First-principles data

ωB97M-V//ωB97X-D3(BJ) run on gaseous ZnEt(iBu), name: ethyl(isobutyl)zinc finished: cation relaxation energy (E_relaxed − E_neutral geometry) = -0.45 eV
ωB97M-V//ωB97X-D3(BJ) run on gaseous isoprene, name: 2-methyl-1,3-butadiene finished: cation relaxation energy (E_relaxed − E_neutral geometry) = -0.17 eV
ωB97M-V//ωB97X-D3(BJ) run on gaseous NiCl(OH), name: chloro(hydroxo)nickel finished: cation relaxation energy (E_relaxed − E_neutral geometry) = -0.05 eV, E(anion, optimized) − E(anion, neutral geometry) = -0.22 eV
ωB97M-V//ωB97X-D3(BJ) run on gaseous YF2, name: yttrium difluoride finished: cation relaxation energy (E_relaxed − E_neutral geometry) = -0.10 eV, E(anion, optimized) − E(anion, neutral geometry) = -0.03 eV
ωB97M-V//ωB97X-D3(BJ) run on gaseous B(NMe3), name: (trimethylamine)boron finished: cation relaxation energy (E_relaxed − E_neutral geometry) = -0.21 eV
ωB97M-V//ωB97X-D3(BJ) run on gaseous Mn2(CO)10, name: dimanganese decacarbonyl finished: ΔE_relax (cation, neutral geometry → rearranged cation geometry) = -0.41 eV, E(anion, optimized) − E(anion, neutral geometry) = -0.83 eV
ωB97M-V//ωB97X-D3(BJ) run on gaseous Hf(OiPr)4, name: tetraisopropoxohafnium finished: cation relaxation energy (E_relaxed − E_neutral geometry) = -0.67 eV
ωB97M-V//ωB97X-D3(BJ) run on gaseous SbCl4, name: antimony tetrachloride finished: cation relaxation energy (E_relaxed − E_neutral geometry) = -1.26 eV, E(anion, optimized) − E(anion, neutral geometry) = -0.93 eV
ωB97M-V//ωB97X-D3(BJ) run on gaseous O3, name: ozone (remark: spin-contaminated; DFT may falsely share the charge between the ion's pieces) finished: change in the cation's energy on relaxing from the neutral's geometry (the cation is much stretched) = -0.47 eV
ωB97M-V//ωB97X-D3(BJ) run on gaseous AsBr2, name: arsenic dibromide finished: cation relaxation energy (E_relaxed − E_neutral geometry) = -0.14 eV
ωB97M-V//ωB97X-D3(BJ) run on gaseous BCl2(OH), name: dichloro(hydroxy)borane finished: cation relaxation energy (E_relaxed − E_neutral geometry) = -0.49 eV
ωB97M-V//ωB97X-D3(BJ) run on gaseous MoCpMe2, name: (cyclopentadienyl)dimethylmolybdenum (remark: a ground state's spin is unsure) finished: cation relaxation energy (E_relaxed − E_neutral geometry) = -0.74 eV, E(anion, optimized) − E(anion, neutral geometry) = -0.05 eV
ωB97M-V//ωB97X-D3(BJ) run on gaseous La(SH), name: (sulfanyl)lanthanum (remark: spin-contaminated; not a one-electron transition, so may not be a spectrum's first strong band) finished: cation relaxation energy (E_relaxed − E_neutral geometry) = 0.01 eV
ωB97M-V//ωB97X-D3(BJ) run on gaseous MoCpH, name: (cyclopentadienyl)hydridomolybdenum (remark: a ground state's spin is unsure) finished: cation relaxation energy (E_relaxed − E_neutral geometry) = -0.35 eV, E(anion, optimized) − E(anion, neutral geometry) = -0.26 eV
ωB97M-V//ωB97X-D3(BJ) run on gaseous AsF4, name: arsenic tetrafluoride finished: cation relaxation energy (E_relaxed − E_neutral geometry) = -2.20 eV, E(anion, optimized) − E(anion, neutral geometry) = -1.18 eV
ωB97M-V//ωB97X-D3(BJ) run on gaseous Te(OH)2, name: dihydroxotellurium finished: cation relaxation energy (E_relaxed − E_neutral geometry) = -0.23 eV
ωB97M-V//ωB97X-D3(BJ) run on gaseous NiCl2(PH3), name: dichloro(phosphine)nickel (remark: spin-contaminated) finished: cation relaxation energy (E_relaxed − E_neutral geometry) = -0.62 eV
ωB97M-V//ωB97X-D3(BJ) run on gaseous (COF)2, name: oxalyl fluoride finished: cation relaxation energy (E_relaxed − E_neutral geometry) = -0.45 eV, E(anion, optimized) − E(anion, neutral geometry) = -0.65 eV
ωB97M-V//ωB97X-D3(BJ) run on gaseous As(vinyl)2, name: divinylarsenic finished: cation relaxation energy (E_relaxed − E_neutral geometry) = -0.09 eV, E(anion, optimized) − E(anion, neutral geometry) = -0.08 eV
ωB97M-V//ωB97X-D3(BJ) run on gaseous RuMe3, name: trimethylruthenium finished: cation relaxation energy (E_relaxed − E_neutral geometry) = -0.12 eV, E(anion, optimized) − E(anion, neutral geometry) = -0.04 eV
ωB97M-V//ωB97X-D3(BJ) run on gaseous HfCl, name: hafnium monochloride (remark: spin-contaminated) finished: cation relaxation energy (E_relaxed − E_neutral geometry) = -0.14 eV
ωB97M-V//ωB97X-D3(BJ) run on gaseous BHCl2, name: dichloroborane finished: cation relaxation energy (E_relaxed − E_neutral geometry) = -0.46 eV
ωB97M-V//ωB97X-D3(BJ) run on gaseous ZnMe(NiPr2), name: (diisopropylamido)(methyl)zinc finished: cation relaxation energy (E_relaxed − E_neutral geometry) = -0.23 eV
ωB97M-V//ωB97X-D3(BJ) run on gaseous HfCl2(OMe)2, name: dichlorodimethoxohafnium finished: cation relaxation energy (E_relaxed − E_neutral geometry) = -0.59 eV
ωB97M-V//ωB97X-D3(BJ) run on gaseous ReO2Br, name: bromodioxorhenium finished: cation relaxation energy (E_relaxed − E_neutral geometry) = -0.13 eV, E(anion, optimized) − E(anion, neutral geometry) = -0.23 eV
ωB97M-V//ωB97X-D3(BJ) run on gaseous OMCTS, name: octamethylcyclotetrasiloxane finished: cation relaxation energy (E_relaxed − E_neutral geometry) = -0.86 eV
ωB97M-V//ωB97X-D3(BJ) run on gaseous Mo(NtBu)2Me, name: bis(tert-butylimido)(methyl)molybdenum finished: cation relaxation energy (E_relaxed − E_neutral geometry) = -0.43 eV
ωB97M-V//ωB97X-D3(BJ) run on gaseous WO(OMe)2, name: dimethoxooxotungsten finished: cation relaxation energy (E_relaxed − E_neutral geometry) = -0.17 eV
ωB97M-V//ωB97X-D3(BJ) run on gaseous TiCl3(OSiMe3), name: trichloro(trimethylsiloxo)titanium finished: cation relaxation energy (E_relaxed − E_neutral geometry) = -1.02 eV, E(anion, optimized) − E(anion, neutral geometry) = -0.73 eV
ωB97M-V//ωB97X-D3(BJ) run on gaseous Rh(O)H, name: hydridooxorhodium finished: cation relaxation energy (E_relaxed − E_neutral geometry) = -0.20 eV
ωB97M-V//ωB97X-D3(BJ) run on gaseous Zn(OtBu)2, name: bis(tert-butoxo)zinc finished: cation relaxation energy (E_relaxed − E_neutral geometry) = -0.37 eV
ωB97M-V//ωB97X-D3(BJ) run on gaseous Al(C5Me5)Me2, name: dimethyl(pentamethylcyclopentadienyl)aluminium finished: cation relaxation energy (E_relaxed − E_neutral geometry) = -0.33 eV